Simulation summary

Ba3ZrAl2O9 (space group P-3m1) | HSE06 hybrid DFT | volume 12.8 A^3/atom
ZnSn2O5 (space group Cmcm) | r2SCAN meta-GGA | volume 13.1 A^3/atom
Sr3CdIn2 (space group P4/mmm) | HSE06 hybrid DFT | volume 33.8 A^3/atom
CaMg3Se4 (space group Cm), 3 GPa | PET-OMat-S (machine-learned potential) | volume 25.3 A^3/atom
Cd3HgS2Se2 (space group R3m) | DFT (PBEsol) | volume 26.5 A^3/atom
TiTaNbC3 (space group P4mm) | r2SCAN meta-GGA | volume 10.9 A^3/atom
LiMgHgAs (space group F-43m) | PET-OMat-S (machine-learned potential) | volume 19.7 A^3/atom
Al6As5Sb (space group C222), 2 GPa | PET-OMAD-S+D3(BJ) (machine-learned potential) | volume 22.5 A^3/atom
CrRu3 (space group Pm-3m) | r2SCAN meta-GGA (remark: doubtful: the cells may be in different spin or electronic states, so their differences needn't come from the stated change) | volume 13.1 A^3/atom
elpasolite Cs2KScCl6 (space group Fm-3m) | r²SCAN0 | volume 32.3 A^3/atom
CdHg2Zn2Te5 (space group R3m) | vdW-DF3-opt2 | volume 32.8 A^3/atom
InGa4N3As2 (space group R3m) | PET-OMAD-S (machine-learned potential) | volume 16.3 A^3/atom